Relaxed structures from a DFT study of C on In's site at the P core of the 90° Shockley partial in InP (F-43m)

They can include metastable forms and reference structures, such as a clean host or a free molecule. Learned potentials proposed many of the starting structures, and made any amorphous part.

The defect in the dipole's cell (CIn287P288, charge +1), relaxed in r2SCAN:
576
Lattice="20.4103 -20.5032 0.021 22.9027 20.5032 -0.0398 0 0 16.707" pbc="T T T"
P 21.23 -17.524 0.041
In 23.625 -16.662 0.031
P 16.281 -14.096 0.038
P 23.513 -14.105 0.023
In 18.701 -13.242 0.031
P 18.674 -10.682 0.02
In 13.842 -9.833 0.032
In 21.088 -9.824 0.011
P 21.131 -7.264 0.005
In 30.677 -6.457 -0.005
In 8.952 -6.398 0.032
In 16.329 -6.41 0.011
P 16.476 -3.852 0.001
P 8.85 -3.837 0.027
In 3.933 -2.984 0.035
In 18.923 -2.988 -0.002
P 39.655 -0.451 0.013
P 19.339 -0.449 0.002
In 8.183 0.403 0.026
P 36.907 2.871 -0.002
In 17.384 3.911 -0.014
In 39.282 3.854 0.002
P 31.901 6.328 0.049
P 24.598 6.425 -0.015
P 17.442 6.454 -0.008
In 19.833 7.296 -0.02
In 27.022 7.261 -0.006
P 19.836 9.848 -0.016
P 27.05 9.824 -0.004
In 15.042 10.633 0.007
In 22.225 10.723 -0.007
In 29.474 10.667 0.017
P 14.994 13.176 0.046
P 29.437 13.233 -0.002
P 22.156 13.288 0.006
In 17.362 14.071 -0.026
In 24.566 14.118 -0.005
P 24.416 16.678 0.007
In 19.598 17.508 -0.005
P 11.436 -10.754 0.061
P 3.469 -0.447 0.107
In 1.018 0.419 0.089
In 31.895 3.75 0.095
In 34.355 7.137 0.075
In 33.107 -3.129 0.186
In 14.552 0.597 0.197
P 33.78 -0.678 0.702
In 12.04 0.624 1.421
P 35.704 -0.469 1.783
P 12.74 -3.725 1.951
In 36.408 -2.93 2.005
P 29.976 -0.515 1.974
P 22.944 -0.426 2.048
In 25.393 0.445 1.975
P 25.712 2.993 2.047
P 11.441 3.06 2.001
In 6.775 3.888 2.031
In 13.803 3.964 2.037
In 9.073 7.286 2.026
P 17.649 -17.452 2.121
In 20.068 -16.637 2.126
P 19.92 -14.09 2.117
P 27.096 -14.071 2.079
In 15.013 -13.335 2.14
In 22.324 -13.235 2.108
P 15.033 -10.742 2.121
P 22.285 -10.682 2.097
P 29.45 -10.68 2.07
In 17.454 -9.851 2.114
In 31.859 -9.894 2.07
In 10.23 -9.812 2.134
In 24.684 -9.821 2.091
P 31.838 -7.36 2.065
P 17.51 -7.279 2.111
P 24.712 -7.269 2.082
P 10.235 -7.216 2.116
In 19.936 -6.413 2.096
In 27.111 -6.426 2.072
In 12.668 -6.315 2.051
P 27.204 -3.871 2.055
P 5.207 -3.827 2.123
P 20.093 -3.85 2.095
In 29.599 -3.053 2.056
In 7.637 -2.958 2.149
In 22.519 -2.968 2.07
In 15.272 -2.947 2.068
P 15.857 -0.448 2.145
In 4.753 0.428 2.141
In 18.244 0.43 2.116
P 4.413 2.976 2.095
P 18.499 2.986 2.078
In 28.172 3.813 2.054
In 20.896 3.862 2.073
P 35.559 6.085 2.147
P 21 6.421 2.072
P 28.247 6.383 2.074
P 13.848 6.493 2.073
In 30.685 7.217 2.132
In 16.254 7.283 2.081
In 23.401 7.29 2.073
P 16.245 9.827 2.096
P 30.71 9.801 2.102
P 23.428 9.853 2.077
In 18.634 10.685 2.071
In 25.842 10.699 2.081
P 18.573 13.239 2.058
P 25.8 13.262 2.079
In 28.22 14.112 2.086
In 20.939 14.151 2.098
P 20.768 16.728 2.129
In 23.171 17.547 2.091
In 34.218 -6.524 2.172
P 7.22 -0.409 2.233
In 40.64 0.515 2.155
P 33.047 2.812 2.236
In 35.631 3.355 2.184
P 22.688 20.088 2.151
P 34.139 -3.997 2.309
In 32.31 0.358 2.512
P 12.18 -0.4 3.861
In 28.836 0.425 4.035
P 30.642 -4.063 4.128
P 37.624 -3.86 4.061
In 26.085 -2.984 4.146
In 11.608 -2.908 4.104
P 26.445 -0.438 4.121
P 14.912 2.984 4.119
In 24.505 3.862 4.138
In 10.316 3.963 4.099
P 10.271 6.495 4.121
In 17.378 14.082 4.135
P 21.255 -17.502 4.217
In 23.652 -16.646 4.203
P 16.267 -14.181 4.221
P 23.521 -14.097 4.194
In 18.687 -13.281 4.206
In 25.914 -13.242 4.178
P 11.436 -10.747 4.208
P 18.669 -10.715 4.195
P 25.863 -10.693 4.175
In 28.258 -9.862 4.163
In 13.834 -9.799 4.188
In 21.082 -9.842 4.186
P 21.132 -7.281 4.178
P 28.252 -7.323 4.16
P 13.859 -7.208 4.165
In 30.664 -6.583 4.161
In 16.308 -6.382 4.193
In 23.537 -6.404 4.168
In 9.028 -6.288 4.205
P 16.426 -3.815 4.196
P 23.679 -3.847 4.158
P 9.051 -3.674 4.206
In 3.929 -2.995 4.202
In 18.894 -2.97 4.176
In 39.901 -2.854 4.212
P 3.532 -0.448 4.196
P 19.346 -0.435 4.23
In 14.641 0.421 4.2
In 21.78 0.442 4.162
In 1.12 0.451 4.182
P 29.371 2.943 4.166
P 22.084 2.994 4.153
P 7.925 3.122 4.161
In 17.312 3.841 4.158
In 39.354 3.759 4.217
P 31.897 6.325 4.236
P 17.406 6.401 4.169
P 24.613 6.427 4.152
In 34.351 7.152 4.163
In 12.668 7.31 4.161
In 19.802 7.267 4.159
In 27.036 7.277 4.156
P 12.647 9.846 4.159
P 19.822 9.826 4.158
P 27.076 9.848 4.163
In 15.052 10.643 4.19
In 22.215 10.7 4.162
In 29.502 10.713 4.179
P 15.018 13.184 4.224
P 22.161 13.264 4.161
P 29.501 13.297 4.169
In 24.567 14.105 4.163
P 24.422 16.664 4.158
P 39.216 -0.137 4.328
In 8.258 0.612 4.34
In 31.875 3.747 4.302
In 32.938 -3.124 4.39
P 37.122 2.4 4.352
C 37.585 0.657 4.763
P 32.315 -0.631 5.013
In 10.973 0.623 5.827
P 30.253 -0.617 5.91
P 36.494 -0.249 5.919
In 36.595 -2.907 6.146
In 27.118 -6.433 6.249
P 27.209 -3.878 6.239
In 29.608 -3.103 6.201
In 22.522 -2.973 6.247
P 22.938 -0.432 6.249
In 25.344 0.467 6.226
P 18.48 2.982 6.248
P 25.692 3.011 6.237
P 11.434 3.087 6.202
In 13.852 3.882 6.234
In 20.889 3.851 6.236
In 28.137 3.857 6.221
P 35.607 6.304 6.25
P 13.841 6.432 6.236
P 20.998 6.414 6.244
In 9.086 7.303 6.224
In 23.403 7.281 6.239
P 23.429 9.844 6.245
In 18.632 10.684 6.241
In 25.843 10.688 6.25
P 18.577 13.243 6.222
P 25.797 13.252 6.248
In 20.951 14.143 6.232
P 20.795 16.721 6.216
In 23.207 17.536 6.242
P 22.862 20.088 6.235
In 20.092 -16.628 6.32
P 19.927 -14.082 6.299
P 27.106 -14.054 6.279
In 15.088 -13.244 6.296
In 22.333 -13.231 6.284
P 15.058 -10.677 6.274
P 22.289 -10.677 6.277
P 29.473 -10.654 6.253
In 10.229 -9.813 6.288
In 17.481 -9.825 6.279
In 24.687 -9.815 6.259
In 31.877 -9.833 6.273
P 17.528 -7.264 6.266
P 24.715 -7.263 6.257
P 31.883 -7.287 6.27
P 10.233 -7.217 6.291
In 19.95 -6.406 6.264
In 34.273 -6.434 6.324
In 12.668 -6.324 6.273
P 5.201 -3.846 6.28
P 20.099 -3.849 6.253
P 12.733 -3.73 6.272
In 7.627 -2.972 6.278
In 15.243 -2.921 6.302
P 7.063 -0.451 6.329
In 4.659 0.44 6.29
In 18.098 0.437 6.296
In 40.856 0.495 6.283
P 4.413 2.992 6.275
In 35.759 3.724 6.294
In 6.78 3.904 6.286
P 28.237 6.416 6.252
In 30.676 7.245 6.295
In 16.238 7.269 6.259
P 16.243 9.819 6.275
P 30.705 9.821 6.273
In 28.217 14.096 6.252
P 17.686 -17.471 6.367
P 34.267 -3.863 6.401
P 15.622 -0.375 6.404
P 33.278 2.959 6.387
In 34.008 0.509 6.595
P 10.539 -0.473 8.098
In 29.132 0.442 8.142
P 26.64 -0.422 8.231
In 37.436 0.434 8.247
P 25.885 -10.643 8.348
In 28.288 -9.806 8.338
P 28.313 -7.252 8.336
P 13.892 -7.244 8.34
In 23.549 -6.39 8.346
In 30.714 -6.419 8.347
P 30.806 -3.854 8.317
P 37.688 -3.864 8.272
P 16.476 -3.846 8.347
P 23.695 -3.829 8.336
In 11.277 -2.955 8.278
In 18.923 -2.983 8.346
In 26.103 -2.951 8.315
P 19.343 -0.446 8.333
In 21.751 0.451 8.315
P 22.069 2.999 8.329
P 29.411 2.979 8.282
P 15.01 3.107 8.342
In 10.297 3.928 8.318
In 17.386 3.914 8.343
In 24.489 3.875 8.322
P 24.599 6.432 8.335
P 10.265 6.466 8.308
P 17.445 6.457 8.344
In 34.337 7.192 8.339
In 12.669 7.272 8.324
In 19.835 7.304 8.333
In 27.023 7.268 8.343
P 12.657 9.813 8.323
P 27.051 9.83 8.346
P 19.837 9.858 8.332
In 22.232 10.72 8.33
P 22.168 13.284 8.323
In 17.386 14.081 8.306
In 24.581 14.113 8.339
P 24.445 16.672 8.33
P 21.263 -17.514 8.407
In 23.651 -16.648 8.393
P 16.302 -14.067 8.403
P 23.53 -14.092 8.371
In 18.724 -13.223 8.391
In 25.91 -13.191 8.354
P 11.431 -10.716 8.381
P 18.685 -10.666 8.376
In 13.846 -9.818 8.367
In 21.099 -9.813 8.366
P 21.14 -7.254 8.359
In 8.954 -6.402 8.384
In 16.331 -6.403 8.357
P 8.853 -3.839 8.39
In 3.961 -2.985 8.38
P 3.579 -0.437 8.42
P 39.798 -0.441 8.383
In 1.144 0.436 8.39
In 8.172 0.433 8.444
P 36.941 2.945 8.429
P 7.945 2.997 8.354
In 31.899 3.763 8.432
In 39.338 3.889 8.398
P 31.899 6.342 8.381
In 15.046 10.663 8.358
In 29.475 10.671 8.363
P 15.007 13.216 8.399
P 29.437 13.237 8.351
In 19.649 17.506 8.359
In 33.205 -3.047 8.559
In 14.547 0.596 8.554
P 33.997 -0.573 9.079
In 12.064 0.599 9.838
P 36.01 -0.625 10.067
P 12.752 -3.737 10.301
P 30.042 -0.498 10.302
In 25.383 0.456 10.318
P 27.091 -14.052 10.431
P 22.295 -10.677 10.45
P 29.453 -10.669 10.425
In 31.864 -9.89 10.427
In 24.693 -9.813 10.441
P 31.845 -7.355 10.419
P 24.723 -7.259 10.431
In 19.943 -6.398 10.448
In 27.123 -6.413 10.419
In 12.672 -6.32 10.399
P 27.228 -3.855 10.4
P 20.093 -3.837 10.446
In 36.516 -3.134 10.403
In 22.519 -2.959 10.418
In 29.629 -3.041 10.398
In 15.28 -2.935 10.418
P 22.938 -0.417 10.394
P 11.436 3.041 10.383
P 18.511 2.99 10.429
P 25.712 3.003 10.396
In 28.172 3.826 10.4
In 6.759 3.909 10.419
In 20.903 3.87 10.424
In 13.798 3.953 10.405
P 35.522 6.316 10.448
P 21.005 6.428 10.424
P 28.249 6.394 10.424
P 13.848 6.485 10.429
In 9.071 7.296 10.392
In 16.252 7.281 10.432
In 23.406 7.296 10.426
P 16.245 9.827 10.44
P 23.429 9.858 10.425
In 18.632 10.689 10.421
In 25.845 10.7 10.436
P 18.575 13.245 10.407
P 25.802 13.264 10.434
In 20.968 14.095 10.431
In 28.223 14.114 10.445
P 20.842 16.65 10.44
In 23.228 17.516 10.431
P 22.88 20.066 10.44
P 17.66 -17.494 10.507
In 20.066 -16.636 10.492
P 19.933 -14.085 10.473
In 15.041 -13.259 10.488
In 22.337 -13.232 10.461
P 15.042 -10.683 10.469
In 10.226 -9.8 10.477
In 17.469 -9.82 10.465
P 17.517 -7.253 10.462
P 10.234 -7.207 10.471
In 34.22 -6.517 10.536
P 5.212 -3.826 10.482
In 7.64 -2.941 10.518
P 15.898 -0.444 10.473
In 4.777 0.429 10.521
In 18.272 0.433 10.455
In 40.893 0.466 10.487
P 4.407 2.976 10.459
In 35.557 3.728 10.478
In 30.689 7.226 10.477
P 30.709 9.808 10.452
P 7.226 -0.397 10.634
P 33.051 2.882 10.579
P 34.16 -3.976 10.687
In 32.364 0.407 10.862
P 12.317 -0.433 12.217
In 28.83 0.427 12.346
In 37.097 0.431 12.355
In 25.906 -13.245 12.538
P 18.682 -10.684 12.547
P 25.854 -10.696 12.53
In 28.249 -9.867 12.516
In 13.838 -9.775 12.55
In 21.095 -9.827 12.538
P 21.138 -7.268 12.53
P 28.24 -7.328 12.511
P 13.861 -7.191 12.524
In 30.654 -6.599 12.513
In 16.31 -6.368 12.547
In 23.543 -6.399 12.517
P 30.634 -4.079 12.47
P 37.692 -3.897 12.512
P 23.678 -3.841 12.504
In 18.896 -2.961 12.53
In 26.083 -2.98 12.484
In 11.635 -2.902 12.458
P 26.44 -0.433 12.455
P 39.573 -0.431 12.471
In 21.785 0.447 12.515
P 29.358 2.945 12.512
P 14.93 2.973 12.473
P 22.091 2.999 12.505
P 36.867 2.969 12.537
P 7.886 3.099 12.514
In 17.318 3.841 12.509
In 39.301 3.846 12.533
In 10.273 3.941 12.481
In 24.511 3.869 12.492
P 17.41 6.4 12.518
P 24.618 6.434 12.508
P 10.262 6.48 12.475
In 34.316 7.221 12.546
In 12.659 7.293 12.517
In 19.803 7.27 12.511
In 27.043 7.281 12.514
P 12.642 9.829 12.512
P 19.818 9.828 12.51
P 27.079 9.852 12.521
In 15.049 10.622 12.537
In 22.217 10.688 12.52
In 29.508 10.717 12.538
P 22.162 13.245 12.524
P 29.503 13.301 12.529
In 17.387 14.054 12.511
In 24.566 14.094 12.524
P 24.426 16.651 12.528
In 19.627 17.531 12.51
P 21.241 -17.517 12.581
In 23.636 -16.657 12.569
P 16.288 -14.1 12.566
P 23.515 -14.106 12.551
In 18.708 -13.243 12.558
P 11.428 -10.697 12.568
In 9.032 -6.273 12.569
P 16.428 -3.803 12.55
P 9.059 -3.657 12.575
In 3.929 -2.999 12.566
P 3.529 -0.455 12.562
P 19.353 -0.428 12.583
In 1.128 0.436 12.57
In 14.713 0.401 12.553
P 31.885 6.34 12.591
P 15.021 13.159 12.572
In 31.852 3.76 12.661
In 32.922 -3.135 12.774
In 8.339 0.578 12.762
P 32.24 -0.645 13.347
In 10.837 0.581 14.007
P 30.183 -0.643 14.238
In 29.567 -3.132 14.535
P 36.095 -0.515 14.455
P 11.441 3.026 14.536
P 27.085 -14.071 14.637
In 22.316 -13.25 14.64
P 15.054 -10.662 14.634
P 22.277 -10.693 14.631
P 29.445 -10.682 14.606
In 31.849 -9.882 14.625
In 17.48 -9.817 14.634
In 24.675 -9.83 14.617
P 17.527 -7.257 14.621
P 24.699 -7.277 14.61
P 31.831 -7.348 14.625
In 19.95 -6.402 14.618
In 27.1 -6.449 14.601
In 12.669 -6.321 14.639
P 5.184 -3.854 14.648
P 27.173 -3.896 14.583
P 20.098 -3.845 14.607
P 12.736 -3.732 14.638
In 36.481 -3.052 14.583
In 22.523 -2.972 14.598
In 7.599 -2.94 14.639
P 22.936 -0.431 14.605
In 40.774 0.435 14.597
In 25.345 0.465 14.573
P 4.39 2.975 14.639
P 18.487 2.984 14.602
P 25.692 3.009 14.592
In 28.138 3.85 14.583
In 6.759 3.885 14.624
In 13.829 3.86 14.573
In 20.894 3.852 14.59
P 13.84 6.414 14.585
P 20.999 6.414 14.596
P 28.242 6.41 14.612
P 35.569 6.379 14.636
In 9.066 7.279 14.572
In 16.233 7.255 14.608
In 23.403 7.281 14.598
P 16.238 9.802 14.626
P 23.424 9.844 14.611
P 30.707 9.819 14.636
In 18.625 10.67 14.602
In 25.84 10.685 14.61
P 18.572 13.222 14.603
P 25.788 13.248 14.615
In 20.953 14.107 14.607
In 28.208 14.094 14.612
P 20.81 16.665 14.61
In 23.199 17.526 14.612
P 22.812 20.075 14.603
P 17.609 -17.514 14.664
In 20.024 -16.659 14.661
P 19.909 -14.104 14.65
In 15.076 -13.228 14.652
In 10.233 -9.818 14.673
P 10.236 -7.22 14.656
In 34.223 -6.544 14.675
In 15.243 -2.921 14.662
P 6.963 -0.45 14.688
In 4.592 0.416 14.694
In 18.118 0.438 14.66
P 33.217 2.926 14.747
In 35.639 3.822 14.669
In 30.681 7.244 14.668
P 34.171 -4.012 14.766
P 15.654 -0.382 14.775
In 33.787 0.431 15.058
P 10.561 -0.455 16.378
In 29.117 0.425 16.497
In 11.266 -2.923 16.628
P 26.627 -0.433 16.582
In 37.225 0.307 16.593
P 29.406 2.964 16.646
In 10.299 3.909 16.619
In 25.896 -13.212 16.712
P 25.867 -10.665 16.707
In 28.268 -9.831 16.693
P 13.889 -7.254 16.705
P 28.28 -7.281 16.692
In 23.54 -6.398 16.701
P 30.718 -3.902 16.666
P 37.645 -3.886 16.687
P 23.685 -3.837 16.689
In 26.093 -2.961 16.671
In 21.753 0.445 16.68
P 7.949 2.974 16.682
P 22.068 2.995 16.686
P 15.008 3.107 16.687
In 24.489 3.868 16.681
P 10.26 6.449 16.651
In 12.662 7.257 16.669
P 12.648 9.794 16.676
